First-principles data

At the HSE06 level, a substitutional erbium impurity at the scandium site (ErSc) in thortveitite-type Sc2Ge2O7 [C2/m] (sublattice concentration 1/6) shows a theoretical HOMO-LUMO gap of 6.058 eV, a net μ_spin per cell of 3 μ_B and a maximum site-projected spin moment of 2.958 μ_B. According to vdW-DF-cx, a substitutional vanadium impurity at the cadmium site in CdCN2 [R-3m] (dopant: V, 25%) has a theoretical HOMO-LUMO gap of 0.281 eV. According to TM, Bi substituting for Se (site 1 of 2) in Mo2VSe2Te4 [P3m1] (1 in 8) has a theoretical HOMO-LUMO gap of 0.027 eV. At the LC-ωPBE level, a neutral carbon-site vacancy (VC) in MgB2C2 [Pnnm] (60-atom host supercell) shows a theoretical HOMO-LUMO gap of 3.896 eV. At the DD-r²SCANH level, a substitutional sulfur impurity at the arsenic site (SAs) (site 1 of 2) in CaAsSe3 [P1] (sublattice concentration 1/6) shows a theoretical HOMO-LUMO gap of 0.582 eV, a net μ_spin per cell of 1 μ_B and a maximum site-projected spin moment of 0.259 μ_B. At the HSE06 level, a neutral indium self-interstitial (In_{i}) in Ga2In5P3Sb4 [Cm] (42-atom host supercell) shows a theoretical HOMO-LUMO gap of 0.000 eV. According to TM, a neutral tin-site vacancy (VSn) (site 3 of 6) in Sn3GeSi2 [Cm] (36-atom host supercell) has a theoretical HOMO-LUMO gap of 0.000 eV. According to r²SCAN+rVV10, a substitutional indium impurity at the copper site (InCu) in stannite-type HgCu2SiTe4 (sublattice concentration 1/8) has a theoretical HOMO-LUMO gap of 0.000 eV.